First-principles data

Compound & Space group & Theory & Result \\
\hline
Nb3CoAl3Si2 & P-62m, #189 & DFT (r2SCAN) & Si 3p PDOS per atom integrated over occupied states 2.8; EF-referenced center of mass of the occupied Si 3p partial DOS -4.02 eV \\
CaPdAg2 & Cmcm & DFT (r2SCAN) & Pd 4d PDOS per atom integrated over occupied states 9.7; EF-referenced center of mass of the occupied Pd 4d partial DOS -2.54 eV; Ag 4d PDOS per atom integrated over occupied states 9.9; EF-referenced center of mass of the occupied Ag 4d partial DOS -4.78 eV \\
EuYbSn & P63/mmc & DFT (r2SCAN) & Yb 4f PDOS per atom integrated over occupied states 13.8; EF-referenced center of mass of the occupied Yb 4f partial DOS -0.28 eV; Sn 5s PDOS per atom integrated over occupied states 1.2; EF-referenced center of mass of the occupied Sn 5s partial DOS -7.14 eV; Sn 5p PDOS per atom integrated over occupied states 3.0; EF-referenced center of mass of the occupied Sn 5p partial DOS -1.75 eV \\
magnesium orthosilicate (Mg2SiO4) & P-3m1, #164 & DFT (r2SCAN) & Si 3p PDOS per atom integrated over occupied states 0.9; mean energy of the filled silicon 3p states measured from the valence band edge -3.91 eV; O 2p PDOS per atom integrated over occupied states 5.3; mean energy of the filled oxygen 2p states measured from the valence band edge -2.27 eV \\
IrPt2Sb6 & P-31m & DFT (r2SCAN) & Ir 5d PDOS per atom integrated over occupied states 8.2; EF-referenced center of mass of the occupied Ir 5d partial DOS -2.85 eV; Pt 5d PDOS per atom integrated over occupied states 9.0; EF-referenced center of mass of the occupied Pt 5d partial DOS -4.09 eV; Sb 5s PDOS per atom integrated over occupied states 1.7; EF-referenced center of mass of the occupied Sb 5s partial DOS -9.43 eV \\
BaNi5Sn2 & Immm, #71 & DFT (r2SCAN) & Ba 5p PDOS per atom integrated over occupied states 5.9; EF-referenced center of mass of the occupied Ba 5p partial DOS -13.01 eV; Ni 3d PDOS per atom integrated over occupied states 9.0; EF-referenced center of mass of the occupied Ni 3d partial DOS -1.57 eV; Sn 5s PDOS per atom integrated over occupied states 1.6; EF-referenced center of mass of the occupied Sn 5s partial DOS -7.69 eV \\
CaMnAgP & P4/nmm, #129 & DFT (r2SCAN) & Mn 3d PDOS per atom integrated over occupied states 5.7; EF-referenced center of mass of the occupied Mn 3d partial DOS -3.58 eV; Ag 4d PDOS per atom integrated over occupied states 9.9; EF-referenced center of mass of the occupied Ag 4d partial DOS -5.05 eV; P 3p PDOS per atom integrated over occupied states 4.5; EF-referenced center of mass of the occupied P 3p partial DOS -4.10 eV \\
HgCdS2 & Pnma, #62 & r2SCAN+rVV10 & Hg 5d PDOS per atom integrated over occupied states 9.9; mean energy of the filled mercury 5d states measured from the valence band edge -6.51 eV; Cd 4d PDOS per atom integrated over occupied states 10; mean energy of the filled cadmium 4d states measured from the valence band edge -8.13 eV; S 3p PDOS per atom integrated over occupied states 5.1; mean energy of the filled sulfur 3p states measured from the valence band edge -2.52 eV \\
Ca2ScAlSe5 & Cmc2_1, #36 & DFT (r2SCAN) & Sc 3d PDOS per atom integrated over occupied states 1.6; Al 3p PDOS per atom integrated over occupied states 1.7; Se 4p PDOS per atom integrated over occupied states 5.0; mean energy of the filled selenium 4p states measured from the valence band edge -2.03 eV \\
C12H26Cl2N6O12Pd & P-1, #2 & r2SCAN+rVV10 & C 2p PDOS per atom integrated over occupied states 2.8; mean energy of the filled carbon 2p states measured from the valence band edge -5.35 eV; O 2p PDOS per atom integrated over occupied states 4.6; mean energy of the filled oxygen 2p states measured from the valence band edge -3.62 eV; Cl 3p PDOS per atom integrated over occupied states 1.4; mean energy of the filled chlorine 3p states measured from the valence band edge -7.89 eV \\
GaTiSbO6 & P4_2nm, #102 & DFT (r2SCAN) & Sb 5s PDOS per atom integrated over occupied states 0.7; mean energy of the filled antimony 5s states measured from the valence band edge -8.36 eV; Sb 5p PDOS per atom integrated over occupied states 1.0; mean energy of the filled antimony 5p states measured from the valence band edge -5.00 eV; O 2p PDOS per atom integrated over occupied states 5.0; mean energy of the filled oxygen 2p states measured from the valence band edge -2.81 eV \\
Tl4La3InS8 & R-3m & r2SCAN+rVV10 & Tl 6s PDOS per atom integrated over occupied states 1.9; mean energy of the filled thallium 6s states measured from the valence band edge -4.35 eV; Tl 6p PDOS per atom integrated over occupied states 0.9; La 5d PDOS per atom integrated over occupied states 1.7; La 4f PDOS per atom integrated over occupied states 0.2; mean energy of the filled lanthanum 4f states measured from the valence band edge -1.64 eV \\
YPt2Zn2 & I4/mmm & DFT (r2SCAN) & Y 4d PDOS per atom integrated over occupied states 2.0; EF-referenced center of mass of the occupied Y 4d partial DOS -3.09 eV; Pt 5d PDOS per atom integrated over occupied states 9.2; EF-referenced center of mass of the occupied Pt 5d partial DOS -3.41 eV; Zn 3d PDOS per atom integrated over occupied states 10; EF-referenced center of mass of the occupied Zn 3d partial DOS -7.38 eV \\
Y5Ru2Ga & I4/mcm & DFT (r2SCAN) & Y 4d PDOS per atom integrated over occupied states 1.9; EF-referenced center of mass of the occupied Y 4d partial DOS -1.85 eV; Ru 4d PDOS per atom integrated over occupied states 7.6; EF-referenced center of mass of the occupied Ru 4d partial DOS -1.94 eV; Ga 4s PDOS per atom integrated over occupied states 1.3; EF-referenced center of mass of the occupied Ga 4s partial DOS -6.22 eV \\
Ba3Lu2O5Se & P4/mmm, #123 & DFT (r2SCAN) & O 2p PDOS per atom integrated over occupied states 5.1; mean energy of the filled oxygen 2p states measured from the valence band edge -2.41 eV; Se 4p PDOS per atom integrated over occupied states 5.3; mean energy of the filled selenium 4p states measured from the valence band edge -0.83 eV \\
AuGeTe & Pmn2_1, #31 & r2SCAN+rVV10 & Au 5d PDOS per atom integrated over occupied states 9.5; EF-referenced center of mass of the occupied Au 5d partial DOS -5.02 eV; Ge 4s PDOS per atom integrated over occupied states 1.7; EF-referenced center of mass of the occupied Ge 4s partial DOS -8.12 eV; Ge 4p PDOS per atom integrated over occupied states 2.5; EF-referenced center of mass of the occupied Ge 4p partial DOS -3.77 eV \\
VMnAlC & P-3m1, #164 & DFT (r2SCAN) & V 3d PDOS per atom integrated over occupied states 3.9; EF-referenced center of mass of the occupied V 3d partial DOS -2.62 eV; Mn 3d PDOS per atom integrated over occupied states 5.6; EF-referenced center of mass of the occupied Mn 3d partial DOS -2.88 eV; Al 3p PDOS per atom integrated over occupied states 2.4; EF-referenced center of mass of the occupied Al 3p partial DOS -3.67 eV \\
Hg3O2F2 & P2_1/c, #14 & DFT (r2SCAN) & Hg 5d PDOS per atom integrated over occupied states 9.8; mean energy of the filled mercury 5d states measured from the valence band edge -4.76 eV; O 2p PDOS per atom integrated over occupied states 5.1; mean energy of the filled oxygen 2p states measured from the valence band edge -2.75 eV; F 2p PDOS per atom integrated over occupied states 5.7; mean energy of the filled fluorine 2p states measured from the valence band edge -2.33 eV \\
TiIrBi & F-43m, #216 & DFT (r2SCAN) & Bi 6p PDOS per atom integrated over occupied states 3.5; mean energy of the filled bismuth 6p states measured from the valence band edge -3.61 eV \\
CmAt3 & R-3 & r2SCAN+rVV10 & occupation number n_6d per Cm atom 1.9; ε_6d − E_VBM (Cm, occupied states) -2.47 eV; occupation number n_5f per Cm atom 7.1; ε_5f − E_VBM (Cm, occupied states) -2.94 eV; At 6p PDOS per atom integrated over occupied states 5.2; mean energy of the filled astatine 6p states measured from the valence band edge -1.43 eV \\
CuCrHfS4 & Imma, #74 & DFT (r2SCAN) & Cu 3d PDOS per atom integrated over occupied states 9.7; mean energy of the filled copper 3d states measured from the valence band edge -1.82 eV; Cr 3d PDOS per atom integrated over occupied states 4.7; mean energy of the filled chromium 3d states measured from the valence band edge -2.59 eV; Hf 5d PDOS per atom integrated over occupied states 2.6; S 3p PDOS per atom integrated over occupied states 4.7 \\
Na3LuSi2O7 & P63/m & DFT (r2SCAN) & Lu 5d PDOS per atom integrated over occupied states 1.2; mean energy of the filled lutetium 5d states measured from the valence band edge -2.65 eV; Lu 4f PDOS per atom integrated over occupied states 14; mean energy of the filled lutetium 4f states measured from the valence band edge -1.17 eV; Si 3p PDOS per atom integrated over occupied states 0.9; mean energy of the filled silicon 3p states measured from the valence band edge -3.65 eV \\
MgPd2Si & Cmcm & DFT (r2SCAN) & Pd 4d PDOS per atom integrated over occupied states 9.4; EF-referenced center of mass of the occupied Pd 4d partial DOS -3.90 eV; Si 3p PDOS per atom integrated over occupied states 3.0; EF-referenced center of mass of the occupied Si 3p partial DOS -4.36 eV \\
CrRhAs & P-62m, #189 & DFT (r2SCAN) & As 4p PDOS per atom integrated over occupied states 3.7; EF-referenced center of mass of the occupied As 4p partial DOS -4.87 eV \\
CsK2CrO4 & I-42m & r2SCAN+U & Cs 5p PDOS per atom integrated over occupied states 5.9; mean energy of the filled cesium 5p states measured from the valence band edge -9.42 eV; K 3p PDOS per atom integrated over occupied states 5.9; mean energy of the filled potassium 3p states measured from the valence band edge -14.20 eV; Cr 3d PDOS per atom integrated over occupied states 3.9; mean energy of the filled chromium 3d states measured from the valence band edge -4.92 eV \\
FrRbCu2Po2 & Cm, #8 & r2SCAN+rVV10 & Rb 4p PDOS per atom integrated over occupied states 6.0; mean energy of the filled rubidium 4p states measured from the valence band edge -12.95 eV; Cu 3d PDOS per atom integrated over occupied states 9.8; mean energy of the filled copper 3d states measured from the valence band edge -2.92 eV; Po 6p PDOS per atom integrated over occupied states 5.0; mean energy of the filled polonium 6p states measured from the valence band edge -2.99 eV \\
Mg4Cu2Zn & R-3m, #166 & DFT (r2SCAN) & Cu 3d PDOS per atom integrated over occupied states 9.9; EF-referenced center of mass of the occupied Cu 3d partial DOS -3.32 eV; Zn 3d PDOS per atom integrated over occupied states 10; EF-referenced center of mass of the occupied Zn 3d partial DOS -7.71 eV \\
HfPdCu2 & Pmmn, #59 & DFT (r2SCAN) & Hf 5d PDOS per atom integrated over occupied states 3.1; EF-referenced center of mass of the occupied Hf 5d partial DOS -2.98 eV; Pd 4d PDOS per atom integrated over occupied states 9.2; EF-referenced center of mass of the occupied Pd 4d partial DOS -3.93 eV; Cu 3d PDOS per atom integrated over occupied states 9.7; EF-referenced center of mass of the occupied Cu 3d partial DOS -3.25 eV \\
SrGeSe2 & C2/c, #15 & r2SCAN+rVV10 & Ge 4s PDOS per atom integrated over occupied states 1.9; mean energy of the filled germanium 4s states measured from the valence band edge -6.55 eV; Ge 4p PDOS per atom integrated over occupied states 2.0; Se 4p PDOS per atom integrated over occupied states 4.9; mean energy of the filled selenium 4p states measured from the valence band edge -2.29 eV \\
Mg5Pd2AuIn2 & P4/mbm & DFT (r2SCAN) & Pd 4d PDOS per atom integrated over occupied states 9.7; EF-referenced center of mass of the occupied Pd 4d partial DOS -3.34 eV; Au 5d PDOS per atom integrated over occupied states 9.8; EF-referenced center of mass of the occupied Au 5d partial DOS -5.32 eV; In 5s PDOS per atom integrated over occupied states 1.5; EF-referenced center of mass of the occupied In 5s partial DOS -5.19 eV \\
NbV2S6 & C2/m, #12 & r2SCAN+rVV10 & Nb 4d PDOS per atom integrated over occupied states 3.9; V 3d PDOS per atom integrated over occupied states 3.7; EF-referenced center of mass of the occupied V 3d partial DOS -2.79 eV; S 3p PDOS per atom integrated over occupied states 4.4; EF-referenced center of mass of the occupied S 3p partial DOS -3.46 eV \\
Rb2BaMo2O8 & R-3m, #166 & DFT (r2SCAN) & O 2p PDOS per atom integrated over occupied states 4.9; mean energy of the filled oxygen 2p states measured from the valence band edge -1.32 eV \\